Computed values

copper (Fm$\bar{3}$m), (111) cleavage through a layer of substitutional Bi on Cu sites, 1 Bi per primitive in-plane unit cell (planar density 18.09 × 10¹⁴ cm⁻²), electrically neutral cell, fracture plane between layers originally 2.06 Å apart; DFT (r2SCAN) (remark: the guests by themselves already part the crystal); traction (at a rigid opening of 2.2 Å) 1.71 GPa
TiN (Fm-3m), cleavage through a sheet of Cr on Ti sites in the (100) plane, 2.79 Cr per nm² or 1 per 4 primitive cells of the plane, neutral cell, cut between atomic planes 2.12 Å apart, with Ti and N outermost on both sides; DFT (r2SCAN); traction (at a rigid opening of 0.25 Å) 29.6 GPa; traction (at a rigid opening of 0.37 Å) 31.7 GPa; traction (at a rigid opening of 0.45 Å) 31.3 GPa; traction (at a rigid opening of 0.65 Å) 26.1 GPa; traction (at a rigid opening of 0.9 Å) 17.9 GPa; traction (at a rigid opening of 1.4 Å) 7.62 GPa
ruthenium (P6$_3$/mmc), (0001) cleavage through a layer of substitutional Ni on Ru sites, Ni coverage 3.95 atoms nm⁻² or 1 per 4 primitive 1×1 cells, no net cell charge, cleavage through a 2.13 Å interlayer gap; DFT (r2SCAN); traction (at a rigid opening of 0.25 Å) 30.9 GPa; traction (at a rigid opening of 0.45 Å) 37.1 GPa; traction (at a rigid opening of 0.52 Å) 37.4 GPa; traction (at a rigid opening of 0.65 Å) 36.6 GPa; traction (at a rigid opening of 0.9 Å) 32.1 GPa; traction (at a rigid opening of 1.4 Å) 19.9 GPa
cobalt disilicide (Fm$\bar{3}$m), (111) cleavage through a layer of substitutional Mn on Co sites, fluorite (C1) structure, 2.05 Mn atoms/nm², i.e. 1 per 4 primitive cells of the cleavage plane, no net charge in the cell, fracture between atomic planes separated by 1.53 Å, both surfaces terminated by Si; DFT (r2SCAN); traction (at a rigid opening of 0.25 Å) 26.9 GPa; traction (at a rigid opening of 0.45 Å) 30.1 GPa; traction (at a rigid opening of 0.65 Å) 27.2 GPa; traction (at a rigid opening of 0.9 Å) 21.1 GPa; traction (at a rigid opening of 1.4 Å) 8.59 GPa; traction (at a rigid opening of 2.2 Å) 1.92 GPa
ZrAl3 (I4/mmm), cleavage on the (100) plane, D023 structure, cut between atomic planes 2.00 Å apart, with Zr and Al outermost on both sides; DFT (r2SCAN); traction (at a rigid opening of 1.05 Å) 21.8 GPa; traction (at a rigid opening of 1.4 Å) 14.7 GPa; traction (at a rigid opening of 1.9 Å) 5.75 GPa; traction (at a rigid opening of 2.6 Å) 1.81 GPa; traction (at a rigid opening of 3.6 Å) 0.72 GPa
tin dioxide (P4$_2$/mnm), (110) cleavage, rutile-type, interlayer spacing 0.75 Å at the cleavage plane, O as the top layer of each surface; DFT (r2SCAN); traction (at a rigid opening of 1.4 Å) 10.2 GPa; traction (at a rigid opening of 1.9 Å) 4.96 GPa; traction (at a rigid opening of 2.6 Å) 1.97 GPa; traction (at a rigid opening of 3.6 Å) 0.49 GPa
Mo (Im-3m), cleavage through a sheet of Zr on Mo sites in the (100) plane, 2.52 Zr per nm² or 1 per 4 primitive cells of the plane, neutral cell, cut between atomic planes 1.58 Å apart; DFT (r2SCAN) (remark: r2SCAN probably overstates the clean faces' magnetism); traction (at a rigid opening of 0.25 Å) 28.9 GPa; traction (at a rigid opening of 0.45 Å) 37.9 GPa; traction (at a rigid opening of 0.65 Å) 39.8 GPa; traction (at a rigid opening of 0.9 Å) 36.7 GPa; traction (at a rigid opening of 1.4 Å) 26.5 GPa; traction (at a rigid opening of 2.2 Å) 12.1 GPa
AuSn (P63/mmc), cleavage on the (0001) plane, NiAs-type structure, cut between atomic planes 1.40 Å apart, with Sn outermost on one side and Au on the other; DFT (r2SCAN); traction (at a rigid opening of 0.15 Å) 6.27 GPa; traction (at a rigid opening of 0.3 Å) 9.66 GPa; traction (at a rigid opening of 0.45 Å) 11.3 GPa; traction (at a rigid opening of 0.6 Å) 11.8 GPa; traction (at a rigid opening of 0.8 Å) 11.0 GPa; traction (at a rigid opening of 1.05 Å) 9.48 GPa
Cu3Sn (Pmmn), cleavage on the (100) plane, D0a structure, axes b < c < a, cut between atomic planes 1.35 Å apart, with Cu and Sn outermost on one side and Cu on the other; DFT (r2SCAN); traction (at a rigid opening of 0.15 Å) 8.79 GPa; traction (at a rigid opening of 0.3 Å) 13.1 GPa; traction (at a rigid opening of 0.45 Å) 14.7 GPa; traction (at a rigid opening of 0.6 Å) 15.5 GPa; traction (at a rigid opening of 0.8 Å) 14.8 GPa; traction (at a rigid opening of 1.05 Å) 13.2 GPa
vanadium carbide (Fm$\bar{3}$m), (110) cleavage, vanadium and carbon in the top layer of each fracture surface, split between planes spaced 1.47 Å apart; DFT (r2SCAN) (remark: r2SCAN probably overstates the clean faces' magnetism); traction (at a rigid opening of 1.05 Å) 37.6 GPa; traction (at a rigid opening of 1.4 Å) 24.2 GPa; traction (at a rigid opening of 1.9 Å) 13.1 GPa; traction (at a rigid opening of 2.6 Å) 5.55 GPa; traction (at a rigid opening of 3.6 Å) 1.53 GPa
BeCu (Pm$\bar{3}$m), (110) cleavage, copper and beryllium in the top layer of each fracture surface, split between planes spaced 1.89 Å apart; DFT (r2SCAN); traction (at a rigid opening of 1.4 Å) 15.7 GPa; traction (at a rigid opening of 1.9 Å) 5.74 GPa; traction (at a rigid opening of 2.6 Å) 1.66 GPa; traction (at a rigid opening of 3.6 Å) 0.44 GPa